With PBE, we obtain for Ge2BiSbTe5 [#8] (-0.8% (001) biaxial strain) (remark: doubtful) a theoretical band gap of 0.00 eV.